At the ωB97X-D3(BJ) level, gaseous Mo(C6H6)(CO)3⁺ (doublet, cation of: (benzene)tricarbonylmolybdenum) shows a Hirshfeld partial charge on molybdenum of 0.37 e, a Hirshfeld charge on the benzene ligand of 0.51 e, a stockholder (Hirshfeld) charge on each carbon monoxide ligand of 0.04 e, a Hirshfeld spin on Mo of 0.64, a Hirshfeld spin population on the benzene ligand of 0.12 and a min. Hirshfeld spin on one CO ligand of 0.04. According to HSE06 on r2SCAN+rVV10 geometries, polar orthorhombic (Pca21) ZrO2 with Si on 6.25% of the cation sites (clamped to the polar phase's (001) plane at -2% biaxial strain, in its own lowest orientation, one quasi-random Zr30Si2O64 cell) (remark: not checked against measurements) has an energy relative to the polar orthorhombic Pca2_1 film of -1.3 meV per formula unit.